First-principles data

- BaHf2N3 in No. 194: DFT (r2SCAN) elastic shear modulus 115 GPa, elastic modulus 286 GPa
- LiZn2O2(OH) in Cmc21: hybrid DFT (HSE06) calculated smallest direct band-gap energy Eg,dir 3.42 eV
- Cu2CdGeSe3S in No. 8, Ni substitutional on Cu: the study of a defect (r2SCAN, against HSE06's band edges) defect formation energy for a midgap Fermi level, minimized over the allowed atomic chemical potentials 0.74 eV
- ScTi5N4 in No. 12: DFT (r2SCAN) calculated band gap 0.00 eV
- Zn2BPN4 in No. 82: DFT (r2SCAN) incompressibility 247 GPa
- Ag16FeAl7B8O32 in No. 82: DFT (r2SCAN) cell volume per atom 10.9 Å³ per atom
- Mg3WN4 in No. 62: r2SCAN+rVV10 D_calc 4.98 g/cc, energy above the lowest-energy combination of other phases 26 meV atom⁻¹, cohesive energy 5.21 eV per atom
- Na4Li11Sr8CuSi8O32 in No. 82: hybrid DFT (HSE06) calculated Eg (with SOC) 4.07 eV
- LiCu2Cd2In3Se8 in No. 25, neutral vacant Cd site: r2SCAN+rVV10 (remark: unsure) change in total supercell magnetisation on introducing a vacancy 0.00 μB
- BaB2C2 in No. 127: DFT (PBEsol) ΔEf -0.23 eV per atom
- Ba2P in No. 225: r2SCAN+rVV10 cell volume per atom 37.2 Å³ per atom
- ScSeS in No. 12, neutral vacant Sc site: DFT (r2SCAN) change in total supercell magnetisation on introducing a vacancy 0.00 μB
- Zr5Co4 in No. 217: DFT (r2SCAN) incompressibility 123 GPa
- GdGa18B5N24 in No. 1: DFT (r2SCAN) (remark: the magnetic order is undecided) site magnetic moment (max.) 6.81 μB, Js 0.16 T, magnetic energy difference ΔE = E_other − EFM (lowest-energy other order) 0.0 meV per magnetic atom
- Ca9Y2O12 in C2/m, (010) surface: DFT (r2SCAN) γ_surf 1.39 J/m2
- KCuGe in No. 198: DFT (r2SCAN) ΔEf 0.00 eV per atom